Simulation summary

- LiInS2 (Pna21): DFT-r2SCAN maximum polar-mode LO frequency ω_LO 410 cm⁻¹
- monoclinic Tl2Hg2PdCl8 (C2/m, no. 12): r2SCAN and r2SCAN+rVV10 maximum polar-mode LO frequency ω_LO 347 cm⁻¹
- santarosaite (copper(II) metaborate): r2SCAN and HSE06 maximum polar-mode LO frequency ω_LO 1223 cm⁻¹
- trigonal BaTaVO6 (P3, no. 143): DFT-r2SCAN maximum polar-mode LO frequency ω_LO 832 cm⁻¹
- hexagonal cesium manganese triiodide (P63/mmc, no. 194): r2SCAN+U+rVV10 and HSE06 maximum polar-mode LO frequency ω_LO 179 cm⁻¹
- monoclinic CdSO4·H2O (P21/c, no. 14): DFT-r2SCAN maximum polar-mode LO frequency ω_LO 3343 cm⁻¹
- trigonal SrCu2GeS4 (P3221, no. 154): DFT-r2SCAN maximum polar-mode LO frequency ω_LO 413 cm⁻¹
- monoclinic SiSb (C2/m, no. 12): r2SCAN and r2SCAN+rVV10 maximum polar-mode LO frequency ω_LO 476 cm⁻¹
- half-Heusler HfIrSb: DFT-r2SCAN maximum polar-mode LO frequency ω_LO 204 cm⁻¹
- monoclinic KOH·H2O (P21/c, no. 14): DFT-r2SCAN maximum polar-mode LO frequency ω_LO 3683 cm⁻¹
- CuZn3InS5 (P1): DFT-r2SCAN maximum polar-mode LO frequency ω_LO 350 cm⁻¹
- Al3O3N (R-3m): DFT-r2SCAN maximum polar-mode LO frequency ω_LO 999 cm⁻¹
- PtSnTe (P213): DFT-r2SCAN maximum polar-mode LO frequency ω_LO 187 cm⁻¹
- cubic cesium hexachlororuthenate (Fm-3m, no. 225): r2SCAN+rVV10 and HSE06 maximum polar-mode LO frequency ω_LO 342 cm⁻¹
- tetragonal europium hydride bromide (P4/nmm, no. 129): r2SCAN and HSE06 maximum polar-mode LO frequency ω_LO 1012 cm⁻¹
- orthorhombic Ca3GeO (Pnma, no. 62): DFT-r2SCAN maximum polar-mode LO frequency ω_LO 429 cm⁻¹
- monoclinic HgC4N3H5Cl2 (P21/m, no. 11): r2SCAN and r2SCAN+rVV10 maximum polar-mode LO frequency ω_LO 3533 cm⁻¹
- triclinic Cs2Li2TiO4 (P-1, no. 2): DFT-r2SCAN maximum polar-mode LO frequency ω_LO 800 cm⁻¹
- Na3Li3In2F12 (Ia-3d): DFT-r2SCAN maximum polar-mode LO frequency ω_LO 597 cm⁻¹
- olivine Er2ZnS4: DFT-r2SCAN maximum polar-mode LO frequency ω_LO 370 cm⁻¹
- monoclinic P2Te2O9 (Cc, no. 9): DFT-r2SCAN maximum polar-mode LO frequency ω_LO 1138 cm⁻¹
- monoclinic CrH2P3O10 (P21/c, no. 14): r2SCAN+U and HSE06 maximum polar-mode LO frequency ω_LO 3496 cm⁻¹
- topaz-type Al2GeO4F2: DFT-r2SCAN maximum polar-mode LO frequency ω_LO 916 cm⁻¹
- rhombohedral CaLa2HfO6 (R3, no. 146): DFT-r2SCAN maximum polar-mode LO frequency ω_LO 669 cm⁻¹